Computed values

rSCAN gives CsCl-type PdAl (-0.5% biaxial strain in the (110) plane) an electronic DOS in a window of about ±0.2 eV centered on the Fermi energy of 0.303 states/eV per atom and a mean Fermi velocity ⟨vF⟩ of 10.97 10⁵ m/s.
rSCAN predicts that Li2NbOsS6 [R-3] has an electronic DOS in a window of about ±0.2 eV centered on the Fermi energy of 0.679 states/eV per atom.
vdW-DF-C09 gives Ni3Zn3Ge2 [Pmm2] (+3.38% shear strain between [001] and [010]) an electronic DOS in a window of about ±0.2 eV centered on the Fermi energy of 0.402 states/eV per atom, an elastic strain energy of 2.386 meV per atom and a τ of 1.692 GPa.
optB86b-vdW predicts that Ni₃Sn₂Bi₂ [#8] (-2% uniaxial strain along [100]) has an electronic DOS in a window of about ±0.2 eV centered on the Fermi energy of 0.504 states/eV per atom.
r2SCAN meta-GGA gives PrY [#166] (remark: not the ground state) an electronic DOS in a window of about ±0.2 eV centered on the Fermi energy of 3.134 states/eV per atom, a mean Fermi velocity ⟨vF⟩ of 1.298 10⁵ m/s, an electron spin polarization in an energy window around EF of 61.34 % and a highest spin moment of any atom of 2.183 Bohr magnetons.
DFT (PBE) predicts that Ta₂Br [#12] has an electronic DOS in a window of about ±0.2 eV centered on the Fermi energy of 0.773 states/eV per atom and a mean Fermi velocity ⟨vF⟩ of 3.701 10⁵ m/s.
DFT (PBEsol) predicts that Pb₂TiMoO₆ [#225] has an electronic DOS in a window of about ±0.2 eV centered on the Fermi energy of 0.395 states/eV per atom.
TPSS predicts that WMo [#40] (+2.4% uniaxial strain along [010], other dimensions held) has an electronic DOS in a window of about ±0.2 eV centered on the Fermi energy of 0.436 states/eV per atom.
r2SCAN meta-GGA gives NbWMo₂ [#35] (-1.5% uniaxial strain along [100]) an electronic DOS in a window of about ±0.2 eV centered on the Fermi energy of 0.445 states/eV per atom and a mean Fermi velocity ⟨vF⟩ of 7.298 10⁵ m/s.
AM05 predicts that TaVCo₆ [#187] (at 8 GPa) has an electronic DOS in a window of about ±0.2 eV centered on the Fermi energy of 0.911 states/eV per atom.
r2SCAN meta-GGA predicts that Sn₇Ge [#8] has an electronic DOS in a window of about ±0.2 eV centered on the Fermi energy of 0.051 states/eV per atom.
PBE+D3(BJ) gives Zr₂S₃Se [#160] (on the lattice of Mo2S3Se) an electronic DOS in a window of about ±0.2 eV centered on the Fermi energy of 0.593 states/eV per atom.
DFT (PBEsol) gives WMoCuAl₅ [#123] an electronic DOS in a window of about ±0.2 eV centered on the Fermi energy of 0.118 states/eV per atom.
PBE+D3 predicts that InAuO [#67] (at 6 GPa) has an electronic DOS in a window of about ±0.2 eV centered on the Fermi energy of 0.112 states/eV per atom.
DFT (PBEsol) gives CdAuAlS4 [R3m] an electronic DOS in a window of about ±0.2 eV centered on the Fermi energy of 0.443 states/eV per atom.
PBE+D3(BJ) gives CuMgO2 [P-6m2] an electronic DOS in a window of about ±0.2 eV centered on the Fermi energy of 0.452 states/eV per atom and a mean Fermi velocity ⟨vF⟩ of 2.963 10⁵ m/s.
DFT-LDA predicts that RhCo₂ [#12] (-3% uniaxial strain along [010], other dimensions held) has an electronic DOS in a window of about ±0.2 eV centered on the Fermi energy of 1.659 states/eV per atom, an electron spin polarization in an energy window around EF of -1.74 % and a highest spin moment of any atom of 1.434 Bohr magnetons.
DFT-LDA predicts that Sc2AgCu [P4mm] has an electronic DOS in a window of about ±0.2 eV centered on the Fermi energy of 1.234 states/eV per atom and a mean Fermi velocity ⟨vF⟩ of 1.673 10⁵ m/s.
AM05 predicts that MoSiAs [#129] has an electronic DOS in a window of about ±0.2 eV centered on the Fermi energy of 0.571 states/eV per atom, a GH of 91.12 GPa, an E_VRH of 233.1 GPa, a C11 of 249.5 GPa, a C12 of 154.3 GPa and a C13 of 118.2 GPa.
DFT (PBE) gives a 2D sheet of WMoTe₄ an electronic DOS in a window of about ±0.2 eV centered on the Fermi energy of 0.190 states/eV per atom.
optB88-vdW predicts that Hf₂InC MAX phase has an electronic DOS in a window of about ±0.2 eV centered on the Fermi energy of 0.248 states/eV per atom.
PBE+D3(BJ) predicts that TaMoS₄ [#187] (+0.5% biaxial strain in the (0001) plane) has an electronic DOS in a window of about ±0.2 eV centered on the Fermi energy of 0.389 states/eV per atom, an elastic strain energy of 0.732 meV per atom and a mean in-plane stress (negative in compression) of 1.336 GPa.
DFT-LDA gives PtTe [#166] (+2% uniaxial strain along [1-100]) an electronic DOS in a window of about ±0.2 eV centered on the Fermi energy of 0.493 states/eV per atom, a mean Fermi velocity ⟨vF⟩ of 7.778 10⁵ m/s, an elastic strain energy of 2.319 meV per atom and an axial stress under uniaxial loading (tensile positive) of 1.631 GPa.
optB88-vdW gives PtPd₂Ni₃Si₃ [#6] (-2% biaxial strain in the (001) plane) an electronic DOS in a window of about ±0.2 eV centered on the Fermi energy of 0.227 states/eV per atom, an elastic strain energy of 5.746 meV per atom and a mean in-plane stress (negative in compression) of -3.747 GPa.